{"compound": "N vacancy with added 2 H near the interface of pseudomorphic Al0.25Ga0.75N on GaN(0001)", "system": "1.0 Å into the Al0.25Ga0.75N from interface 1, the Ga face, (0001), of GaN against Al0.25Ga0.75N", "method": "r²SCAN", "remark": "one site in one model; not checked against measurements", "binding energy (positive if bound) relative to 2 separate atoms of interstitial H 5.0 Å into the Al0.25Ga0.75N (Fermi level at the VBM of GaN) [eV]": 0.24, "binding energy (positive if bound) relative to 2 separate atoms of interstitial H 5.0 Å into the Al0.25Ga0.75N (Fermi level at mid-gap of GaN) [eV]": 1.86, "binding energy (positive if bound) relative to 2 separate atoms of interstitial H 5.0 Å into the Al0.25Ga0.75N (Fermi level at the CBM of GaN) [eV]": 3.65}